Simulation summary

Calculations on a neutral interstitial hydrogen atom in SrFeCr2O8 (P-3m1) (36-atom supercell, referenced to the pure elements) with PBEsol (remark: doubtful) yield a defect formation energy of -0.4 eV.

With HSE06, we obtain for a neutral Se vacancy (site 2 of 3) in Cd2Zn4S3Se3 (Pmm2) (24-atom cell, from the pure elements) (remark: doubtful: it includes the strain energy of another functional's geometry) a defect formation energy of 3.6 eV.

With PBEsol, we obtain for a neutral strontium-site vacancy in SrPb3S4 (Cmmm) (32-atom supercell, referenced to the pure elements) a defect formation energy of 6.0 eV.

With PBEsol, we obtain for a neutral cobalt-site vacancy in dicobalt nitride (Pbcn) (24-atom supercell) a mean outward shift of the defect site's first shell of neighbours of 0.064 Å and a largest shift of a host atom of 0.090 Å.

Calculations on a neutral silver-site vacancy in PtPd2Ag3 (P-3m1) (36-atom supercell, referenced to the pure elements) with r²SCAN yield a defect formation energy of 1.3 eV.

With rVV10, we obtain for a tin substitutional on gallium (site 1 of 4) in In4Ga4SSe7 (Cm) (on 1 of 8 sublattice sites) (remark: doubtful) a net spin moment of the cell of 0.115 μB and a largest spin moment on one atom of 0.014 μB.

Calculations on a neutral Si vacancy (site 2 of 2) in GeSiO4 (Pmmm) (48-atom cell) with SCAN yield a net spin moment of the cell of 3.933 μB and a largest spin moment on one atom of 0.339 μB.

Calculations on Ti3SiO (Cmcm) with PBEsol yield an energy of formation of -1.6 eV/atom.

Calculations on neutral zinc on the silver site in AgZn5 (P-62m) (supercell of 36 atoms, under zinc-rich conditions) with LDA (remark: doubtful: it includes the strain energy of another functional's geometry) yield a defect formation energy of 0.3 eV.

With r2SCAN+SOC, we obtain for a neutral barium-site vacancy in Ba2ZnGa4Ge3 (P-4m2) (30-atom supercell, referenced to the pure elements) (remark: doubtful: it includes the strain energy of another functional's geometry) a defect formation energy of 3.1 eV.

With r²SCAN, we obtain for MoWPt4Si6 (Pm) a density of states within about 0.4 eV of the Fermi level of 0.200 states/eV per atom and an energy of mixing from MoPt2Si3 and WPt2Si3 in the Pmc21 structure of -0.528 meV/atom.

Calculations on ScTiRu6B (F-43m) with PET-MAD-S 1.6 (machine-learned potential) yield a highest zone-centre vibration of the computed cell of 655.7 cm⁻¹ and an energy of mixing from Sc2Ru6B and Ti2Ru6B in the Fm-3m structure of 4.711 meV/atom.

With r²SCAN, we obtain for Zr4Zn2In5 (P2/m) a density of states within about 0.4 eV of the Fermi level of 0.403 states/eV per atom, a shear modulus (Hill average) of 57.81 GPa, a Young's modulus (Hill average) of 144.8 GPa, a Poisson's ratio (Hill average) of 0.253, a longitudinal speed of sound in a polycrystal of 4.749 km/s and a transverse speed of sound in a polycrystal of 2.732 km/s.

With SevenNet-l3i5+D3(BJ) (machine-learned potential), we obtain for Y4HfZr2O12 (P-1) an energy of formation of -3.6 eV/atom.

With DD-r2SCANH, we obtain for Ga8TeSe3S4 (Pm) a computed widest gap near the Fermi level of 2.287 eV and a computed gap between filled and empty levels of 2.287 eV.

Calculations on a sheet of Sn2SSe3 (Pmn21) (2 layers) with PBEsol+D3 (remark: doubtful) yield an electron affinity of 5.2 eV.

With r²SCAN, we obtain for sodium lanthanum titanate (R3) a lattice constant a of 5.468 Å and a lattice constant c of 13.38 Å.

Calculations on Cu4Zn2Sn2SeS3Te4 (Cm) with PBEsol yield a volume of 24 Å³/atom.

With rVV10, we obtain for an indium substitutional on magnesium (12-fold site) in Mg2Rh (P-62m) (on 1 of 18 sublattice sites) a density of states within about 0.4 eV of the Fermi level of 0.359 states/eV per atom.

Calculations on wolframite-type scandium tantalate with PBEsol yield a lattice constant a of 4.797 Å, a lattice constant b of 5.670 Å and a lattice constant c of 5.093 Å.

With r²SCAN, we obtain for the (100) surface of SnGe4Si (I-4m2) (4.1 Å film, hydrogen-capped) an ionization energy of 4.8 eV.

With PBEsol, we obtain for Pb substituting for Sn (6-fold site) in SrRuSn3 (I4mm) (1 in 15) a substitution energy of 0.5 eV.

Calculations on the (110) facet of iron monoaluminide (Imma) (thickness t = 9.6 Å) with r²SCAN yield a density of states within about 0.2 eV of the Fermi level of 0.544 states/eV per atom, a spin polarisation near the Fermi level of -33.31 % and a largest spin moment on one atom of 2.942 μB.

With HSE06, we obtain for a neutral bismuth-site vacancy in PdNiIn2Bi (P3m1) (30-atom supercell) a density of states within about 0.4 eV of the Fermi level of 0.380 states/eV per atom.

With r²SCAN, we obtain for the (101) facet of SrRu2Ge2 (I4/mmm) (thickness t = 11.9 Å) a surface energy of 1.6 J/m2.

With TPSS, we obtain for Zr3Pd2NiAl3 (P-62m) a density of states within about 0.4 eV of the Fermi level of 0.566 states/eV per atom.

With LDA, we obtain for a nanosheet of tin sesquiselenide (R-3m) (thickness of 2 layers) a density of states within about 0.2 eV of the Fermi level of 0.401 states/eV per atom.

Calculations on the (110) facet of Y2RuNi (Fm-3m) (thickness t = 7.1 Å) with r2SCAN+rVV10 yield a surface energy of 1.7 J/m2.

Calculations on the (110) facet of Ti2NbC2N (I4mm) (thickness t = 13.0 Å) with HSE06 yield a density of states within about 0.2 eV of the Fermi level of 0.282 states/eV per atom.

With HSE06+D3, we obtain for a nanosheet of MgSn2O3 (Pmmn) (1L nanosheet) an electron affinity of 2.4 eV.

Calculations on a sheet of ZrTi3Te8 (R-3m) (1 layer) with r2SCAN+D3(BJ) yield a mean distance to the nearest neighbour of 2.790 Å, a height between the outermost atoms of 3.487 Å and a lattice constant a of 7.649 Å.

With HSE06, we obtain for a neutral Pt interstitial in BaPtBiO6 (P312) (27-atom cell) a density of states within about 0.4 eV of the Fermi level of 0.245 states/eV per atom.